Calculated properties

| crystal | symmetry | system | method | remark | ⁹¹Zr isotropic hyperfine coupling constant [MHz] |
|---|---|---|---|---|---|
| m-zirconia | - | nearest-neighbor C_O–Hᵢ pair, charge 0, spin 1/2, on the O site with 3 Zr at a mean 2.09 Å, about C1 symmetry, nucleus: Zr with 6 O at 2.10 to 2.24 Å, 1 C at 2.21 Å and 1 H at 2.25 Å, 2.21 Å from the atom with the most spin | PBEsol on HSE06 geometries | this charge is never the stable one; the isotropic part is numerically unsure by about 3 MHz; the isotropic part lacks core polarization | -20.3 |
| ordered Hf₀.₅Zr₀.₅O₂ | Pc | Nᵢ center, polar orthorhombic phase, Hf and Zr in alternate (001) planes, charge +2, spin 1/2, about C1 symmetry, nucleus: Zr with 6 O at 2.06 to 2.25 Å and 1 N at 2.16 Å, 2.16 Å from the atom with the most spin | DD-PBE0 on HSE06 geometries | the isotropic part is numerically unsure by about 3 MHz; the isotropic part lacks core polarization | 5.08 |